Calculated properties

r²SCAN run on RbReF5 (space group P4/mmm) finished: D_calc = 4.61 g cm⁻³, E_compound − E_competing phases = 46 meV per atom, cohesive energy (E_coh) = 4.37 eV per atom
r²SCAN run on K2BaS2 (space group P-3m1) finished: D_calc = 2.83 g cm⁻³, E_compound − E_competing phases = 48 meV per atom, cohesive energy (E_coh) = 3.61 eV per atom
GGA-PBE run on TlY2F7 (space group P2_1/m) finished: D_calc = 5.77 g cm⁻³, E_compound − E_competing phases = 39 meV per atom, cohesive energy (E_coh) = 5.48 eV per atom
r²SCAN run on BaCa3Si2O8 (space group P-3m1) finished: D_calc = 3.83 g cm⁻³, cohesive energy (E_coh) = 6.13 eV per atom
r²SCAN run on La3Cr2N6 (space group I4/mmm), without spin polarization finished: D_calc = 6.82 g cm⁻³, cohesive energy (E_coh) = 5.47 eV per atom, D(EF) = 0.62 per eV per atom
r²SCAN+rVV10 run on TlPbCl3 (space group Cmcm) finished: D_calc = 5.74 g cm⁻³, E_compound − E_competing phases = 32 meV per atom, cohesive energy (E_coh) = 3.22 eV per atom
r²SCAN+U run on Cs2PbMnF6 (space group R-3m) finished: D_calc = 5.60 g cm⁻³, E_compound − E_competing phases = 12 meV per atom
GGA-PBE run on ScPt2B (space group P6_222) finished: D_calc = 12.10 g cm⁻³, E_compound − E_competing phases = -20 meV per atom, cohesive energy (E_coh) = 6.29 eV per atom, D(EF) = 0.18 per eV per atom